Simulation summary

Within DFT (LDA), MoNi6Si6 (P6/mmm, no. 191) ((0001) biaxial strain, ε = +1.2%) (remark: doubtful) is found to have a density of states within about 0.4 eV of the Fermi energy of 0.427 states/eV per atom.
Within PBE+D3(BJ), Mo3ReS4Se4 (P3m1, no. 156) ((0001) biaxial strain, ε = -1%) is found to have a density of states within about 0.4 eV of the Fermi energy of 0.248 states/eV per atom, an E_strain of 2.557 meV atom⁻¹ and an average in-plane normal stress (+ tensile, − compressive) of -2.176 GPa.
Within DFT-r2SCAN, Ta3W2Cr3N4 (P4mm) is found to have a density of states within about 0.4 eV of the Fermi energy of 0.333 states/eV per atom.
Within rVV10, HgSe4Sn2Zn (P4/nmm, no. 129) (remark: doubtful) is found to have a density of states within about 0.4 eV of the Fermi energy of 0.330 states/eV per atom.
Mo3ReS8 (Pmm2, no. 25) ((010) biaxial strain, ε = -3%) was studied in optB88-vdW, where its density of states within about 0.4 eV of the Fermi energy equals 0.218 states/eV per atom.
Al8CuNbRh2 (Cmmm, no. 65) was studied in PW91, where its density of states within about 0.4 eV of the Fermi energy equals 0.428 states/eV per atom.
N3RuTiW (Pm, no. 6) (at the lattice parameters of TiTaWN3) was studied in DFT-r2SCAN, where its density of states within about 0.4 eV of the Fermi energy equals 0.413 states/eV per atom.
Mn2Ti (P63/mmc, no. 194) was studied in WC, where its density of states within about 0.4 eV of the Fermi energy equals 1.282 states/eV per atom.
Within DFT-PBEsol, ordered Ta0.375Nb0.625N (P3m1, no. 156) is found to have a density of states within about 0.4 eV of the Fermi energy of 0.105 states/eV per atom.
Within DFT (LDA), B2 platinum manganese is found to have a density of states within about 0.4 eV of the Fermi energy of 0.628 states/eV per atom and a largest local spin magnetic moment μ_spin of 3.387 μB. In the lab, MnPt (P4/mmm) shows an ordered moment of 4.3 μB (for Mn, atomically ordered).
Within PBE+D3(BJ), AlAs3B2 (P-6m2, no. 187) (at a pressure of 8 GPa) is found to have a density of states within about 0.4 eV of the Fermi energy of 0.262 states/eV per atom.
AgAs2CuS2 (Pmn21, no. 31) ((010) biaxial strain, ε_∥ = -3%, ε_⊥ = 0) was studied in DFT-PBE, where its density of states within about 0.4 eV of the Fermi energy equals 0.084 states/eV per atom, its E_strain equals 16.81 meV atom⁻¹ and its average in-plane normal stress (+ tensile, − compressive) equals -4.264 GPa.
Within WC, MnZn3 (P4/mmm, no. 123) ((100) biaxial strain, ε = +2.25%) is found to have a density of states within about 0.4 eV of the Fermi energy of 0.467 states/eV per atom and a largest local spin magnetic moment μ_spin of 2.933 μB. Experiment gives unstrained MnZn3 (α) an ordered moment of 2.5 μB (for Mn, neutron diffraction).
Within DFT-PBEsol, Fe3Ga3N4Cl4 (Imm2) (+2.4% biaxial strain in the (001) plane) is found to have a density of states within about 0.4 eV of the Fermi energy of 0.468 states/eV per atom, a spin polarisation of the electronic states near the Fermi level of -18.39 %, a largest local spin magnetic moment μ_spin of 3.391 μB, an E_strain of 7.095 meV atom⁻¹ and an average in-plane normal stress (+ tensile, − compressive) of 3.221 GPa.
AlTa2C3 (Cmcm) was studied in DFT-PBEsol, where its density of states within about 0.4 eV of the Fermi energy equals 0.198 states/eV per atom.
Within optB86b-vdW, CuAl5 (P-3m1) (-4.5% uniaxial strain along [0001]) (remark: doubtful) is found to have a density of states within about 0.4 eV of the Fermi energy of 0.340 states/eV per atom and an E_strain of 5.113 meV atom⁻¹.
GaGeIn7Se7 (P3m1, no. 156) was studied in vdW-DF-C09, where its density of states within about 0.4 eV of the Fermi energy equals 0.145 states/eV per atom.
Within DFT-PBEsol, CHfN2Zr2 (C2/m, no. 12) ((001) biaxial strain, ε_∥ = +1%, ε_⊥ = 0) is found to have a density of states within about 0.4 eV of the Fermi energy of 0.278 states/eV per atom, an E_strain of 4.412 meV atom⁻¹ and an average in-plane normal stress (+ tensile, − compressive) of 6.017 GPa.
Pt4SSe4Te3 (Pm, no. 6) (under +3.6% shear between [010] and [001]) was studied in r2SCAN+D3(BJ) (remark: doubtful), where its density of states within about 0.4 eV of the Fermi energy equals 0.258 states/eV per atom.
MoReS8W2 (P-6m2, no. 187) (under +1.5% shear between [1-100] and [11-20]) was studied in r2SCAN+D3(BJ), where its density of states within about 0.4 eV of the Fermi energy equals 0.287 states/eV per atom, its E_strain equals 0.830 meV atom⁻¹ and its shear stress τ equals 0.989 GPa.
GaMg10Tl (C2, no. 5) was studied in DFT-r2SCAN, where its density of states within about 0.4 eV of the Fermi energy equals 0.348 states/eV per atom.
C5Ge4Si5 (Cm, no. 8) was studied in DFT (LDA), where its density of states within about 0.4 eV of the Fermi energy equals 0.104 states/eV per atom.
Within DFT-PBE, 312 MAX phase C2GeTi3 is found to have a density of states within about 0.4 eV of the Fermi energy of 0.310 states/eV per atom.
Within DFT-r2SCAN, LaRu6Sn4Y (P6/mmm, no. 191) is found to have a density of states within about 0.4 eV of the Fermi energy of 0.864 states/eV per atom, a spin polarisation of the electronic states near the Fermi level of -27.58 % and a largest local spin magnetic moment μ_spin of 0.636 μB.
CoCuSb6 (Pmn21, no. 31) (uniaxial strain ∥ [010]: +4.5%, transverse dimensions constant) was studied in DFT (LDA), where its density of states within about 0.4 eV of the Fermi energy equals 0.521 states/eV per atom, its E_strain equals 12.47 meV atom⁻¹ and its axial stress under uniaxial loading (tensile positive) equals 3.498 GPa.
Within DFT-PBE, Mo3Ni2Si10 (I4/mmm, no. 139) (at the lattice parameters of Co3Ni2Si10) is found to have a density of states within about 0.4 eV of the Fermi energy of 0.541 states/eV per atom.
Ge4NbPbSi2 (Pm, no. 6) was studied in DFT-PBE, where its density of states within about 0.4 eV of the Fermi energy equals 0.409 states/eV per atom.
B3Ni4 (C2/c, no. 15) ((001) biaxial strain, ε = -1%) was studied in DFT-PBE, where its density of states within about 0.4 eV of the Fermi energy equals 0.401 states/eV per atom, its E_strain equals 2.170 meV atom⁻¹ and its average in-plane normal stress (+ tensile, − compressive) equals -4.426 GPa.
Within GFN1-xTB (tight binding), NbS2Se6W3 (P3m1, no. 156) ((0001) biaxial strain, ε_∥ = +3.6%, ε_⊥ = 0) is found to have a density of states within about 0.4 eV of the Fermi energy of 0.321 states/eV per atom, an E_strain of 26.12 meV atom⁻¹ and an average in-plane normal stress (+ tensile, − compressive) of 6.033 GPa.
NbO8Ta2W (Imm2, no. 44) ((001) biaxial strain, ε = +1.6%) was studied in DFT-PBEsol, where its density of states within about 0.4 eV of the Fermi energy equals 0.399 states/eV per atom, its E_strain equals 7.768 meV atom⁻¹ and its average in-plane normal stress (+ tensile, − compressive) equals 6.856 GPa.
Mo2N3Nb (P63/mmc, no. 194) was studied in DFT-r2SCAN, where its density of states within about 0.4 eV of the Fermi energy equals 0.434 states/eV per atom and its energy relative to the P-3m1 ordering equals 2.193 meV atom⁻¹.
Within DFT-PBEsol, Hf3Ti2Ga3 (P63/mcm) (-1.6% biaxial strain in the (0001) plane) is found to have a density of states within about 0.4 eV of the Fermi energy of 0.808 states/eV per atom, a spin polarisation of the electronic states near the Fermi level of -3.67 %, a largest local spin magnetic moment μ_spin of 0.237 μB, an E_strain of 9.260 meV atom⁻¹ and an average in-plane normal stress (+ tensile, − compressive) of -5.579 GPa.